Calculated properties

AgCaSe2 in #14; r²SCAN; net magnetization: 0.00 Bohr magnetons per atom
Fe2NbC2 (101) surface in #164; r²SCAN; surface formation energy: 1.92 J m-2
SrGe2VO6 in C2/c; HSEsol; net magnetization: 0.00 Bohr magnetons per atom
VCuN2 in #122; r²SCAN; average volume per atom: 10.9 Å³/atom
ScCu3O3 in #20; r2SCAN+rVV10; calculated VBM–CBM gap: 0.41 eV
CrGa2O5 in #12; r2SCAN+U (remark: the magnetic order is undecided); maximum local magnetic moment: 1.78 μB; saturation magnetization: 0.25 T; min(E_non-FM) − E_FM: 0.0 meV per magnetic atom
Co2MoTiGe2 in #115; r2SCAN+rVV10; average volume per atom: 14.4 Å³/atom
AgSbSe in P21/c, (100) surface; r²SCAN; surface formation energy: 0.21 J m-2
In5Cs9Si7O26 in #1; r2SCANh; heat of formation: -2.36 eV/atom
kieserite-type FeSO4·H2O; r2SCANh; r²SCANh bandgap E_g: 3.12 eV; r²SCANh direct–fundamental gap difference: 0.00 eV
Al2GeSb2 in #111; r2SCAN+rVV10; average volume per atom: 27.9 Å³/atom
orthorhombic perovskite RuGdO3; r²SCAN; incompressibility: 203 GPa
Fe3O4 in P21/m; r2SCAN+U; energy lowering from the trial's own spin structure to the most stable one found, whether collinear or non-collinear: 1.5 meV per magnetic atom; energy lowering due to spin noncollinearity with the structure frozen: 1.4 meV per magnetic atom; angle between moments on the nearest non-collinearly aligned neighbours: 99 °; energy gain of noncollinear order over the lowest collinear state: 1.5 meV per magnetic atom; E(lowest coplanar or collinear) − E(noncoplanar): 0.0 meV per magnetic atom; stabilisation of the most favourable collinear or non-collinear magnetic structure with respect to FM: 162 meV per magnetic atom
Mn2WO5 in C2/m; r2SCAN+U; net magnetization: 0.00 Bohr magnetons per atom
Cu2NiZr in #62; r²SCAN; density: 8.17 g/cm^3; signed distance to the hull of all other phases (positive above): 141 meV/atom; E_coh: 4.67 eV/atom; N(E_F): 0.61 per eV per atom
Al4CrTi11 in #38; r²SCAN; maximum local magnetic moment: 3.13 μB; saturation magnetization: 0.00 T; unsigned degree of spin polarisation at E_F: 0.00 %; min(E_non-FM) − E_FM: -80.3 meV per magnetic atom
Pb2HgLi in #123; r²SCAN; average volume per atom: 24.8 Å³/atom
Ti8Fe2O19 in #12; r2SCAN+U; net magnetization: 0.00 Bohr magnetons per atom
Sn13Co2 in #2; r²SCAN; density: 7.11 g/cm^3; signed distance to the hull of all other phases (positive above): 126 meV/atom; E_coh: 3.33 eV/atom; N(E_F): 0.35 per eV per atom
GaIrMn (21-30) surface in #194; r²SCAN; surface formation energy: 1.70 J m-2
Mg2BiSe3F in #2; r2SCAN+rVV10; calculated direct gap E_g^dir: 1.41 eV
PtVSbS6 in P-1; r2SCAN+rVV10; density: 5.05 g/cm^3; signed distance to the hull of all other phases (positive above): 24 meV/atom; E_coh: 4.16 eV/atom
AlMn2AgTe4 (112) surface in #82; r2SCAN+rVV10 (remark: may be polar); surface formation energy: 0.56 J m-2
OsAlCa2O6 in #14; r²SCAN; modulus of rigidity: 102 GPa; Young modulus: 261 GPa